{"formula": "beta-lithium antimonide", "case": "+2% (001) biaxial strain", "xc": "PBEsol", "energy relative to the unstrained cell [meV/atom]": 1.827, "mean in-plane stress, positive in tension [GPa]": 0.870}
{"formula": "tetragonal As4 Mg1 Sn2 Zn1", "sg": "No. 82", "case": "(100) plane strained biaxially by +2%, remaining dimensions unchanged", "xc": "LDA", "energy relative to the unstrained cell [meV/atom]": 7.966, "mean in-plane stress, positive in tension [GPa]": 2.318}
{"formula": "monoclinic Al1 N2 Sc1", "sg": "No. 12", "case": "+3% (100) biaxial strain", "xc": "r²SCAN", "energy relative to the unstrained cell [meV/atom]": 29.49, "mean in-plane stress, positive in tension [GPa]": 14.92}
{"formula": "tetragonal Ag2 Be1 S4 Ti1", "sg": "No. 121", "case": "-1% axial strain in the [100] direction", "xc": "r²SCAN", "energy relative to the unstrained cell [meV/atom]": 0.239, "uniaxial stress, positive in tension [GPa]": -0.370}